Crystal; Symmetry; Theory; Remark; Result
⅔ CN + ⅓ Br on the Si face of 3C-SiC(111); -; VASP (PBE); counted from the hydrogen-terminated face; Δ(surface stress) -4.38 N/m
H–Si(O)–O–Si–CN surface dimer (ε = +0.5%); -; VASP (PBE, initial state); -; "N 1s BE shift -0.55 eV; 2p core-level shift (CLS) of the left silicon atom 0.29 eV"
Li2 P2 S6; C2/m; r²SCAN+D4; -; "volumetric mass density 2.17 g cm⁻³; formation energy ΔEcp relative to the most competing phases 16 meV/atom"
Co1 Pr1 Si3; I4mm; r2SCAN meta-GGA; -; ΔHf -0.59 eV/atom